Calculated properties

When NH3* decomposition to NH2* + H* over Ru(0001) in the presence of coadsorbed ethylcyclopentadienyl (EtCp) at 1.3 nm⁻² (surface cell area 1.59 nm²) is calculated with r2SCAN+rVV10//rev-vdW-DF2 (remark: the same calculation in rev-vdW-DF2 missed its lab check on clean surfaces' barriers; any barrier to entering the layer is left out), the transition-state energy referenced to the vapor-phase reactant is 0.21 eV.
We ran rev-vdW-DF2 on the reaction Al(hfac)(CH3)2* → Al(CH3)2* + hfac* on Rh(111) (hfac: hexafluoroacetylacetonate) (remark: this method missed its lab check; DFT didn't follow the whole path) and found that its transition-state energy referenced to the vapor-phase reactant is -1.55 eV.
We ran optB88-vdW//rev-vdW-DF2 on the reaction Ir(MeCp)(chd)* → Ir(cyclo[C(CH2)CHCHCHCH])(chd)* + H* on Ir(111) precovered with 3.7 NH per nm² (1.61 nm² cell, chd: 1,3-cyclohexadiene) (remark: the same calculation in rev-vdW-DF2 missed its lab check on clean surfaces' barriers; the search may have missed a lower arrangement of the layer; any barrier to entering the layer is left out) and found that its transition-state energy referenced to the vapor-phase reactant is 0.14 eV.
We ran rev-vdW-DF2 on the reaction CuCl* → Cu* + Cl* on Al-terminated θ-CuAl2(001) precovered with 6.8 CH3 per nm² (surface cell area 1.46 nm²) (remark: this method missed its lab check on clean surfaces' barriers; the saddle has no imaginary mode on a rigid slab; the surface itself rearranges; the layer rearranges into a higher form than its reference, and a lower one may exist) and found that its transition-state energy referenced to the vapor-phase reactant is -2.37 eV.
We ran r2SCAN+rVV10//rev-vdW-DF2 on Si2H6* → 2 SiH3* on F-precovered Mo(110) (7.1 F/nm²) (surface cell area 1.12 nm²) (remark: the same calculation in rev-vdW-DF2 missed its lab check on clean surfaces' barriers; the layer rearranges into a higher form than its reference, and a lower one may exist; further bonds break past the saddle) and found that its transition-state energy referenced to the vapor-phase reactant is -2.71 eV.
When the reaction Al(C2H5)2(EtCp)* → Al(C2H5)2* + (EtCp)* on Al/Ni-terminated NiAl(110) is calculated with optB88-vdW//rev-vdW-DF2 (remark: the same calculation in rev-vdW-DF2 missed its lab check; only an estimate, as no saddle converged), the transition-state energy referenced to the vapor-phase reactant is -1.00 eV.
When the reaction SiH2Cl2* → SiH2Cl* + Cl* on Co/Si-terminated CoSi(100) precovered with 8.5 Cl per nm² (surface cell area 1.17 nm²) is calculated with rev-vdW-DF2 (remark: this method missed its lab check on clean surfaces' barriers; the layer rearranges into a higher form than its reference, and a lower one may exist), the transition-state energy referenced to the vapor-phase reactant is 2.34 eV.
We ran RPBE//rev-vdW-DF2 on the reaction Ti(CH3CH(CH3)O)4* → Ti(CH3CH(CH3)O)3* + CH3CH(CH3)O* on Si-terminated C54-TiSi2(111) and found that its transition-state energy referenced to the vapor-phase reactant is 1.58 eV.